DFT (PBEsol) predicts that MgHg2S3 (P3m1) has a C44 of 14.23 GPa, a ν$_{H}$ of 0.375, a polycrystalline longitudinal elastic wave velocity v$_{l}$ of 3.687 km/s, a polycrystalline transverse sound velocity of 1.650 km/s and a Debye temperature from elastic constants of 191.0 K.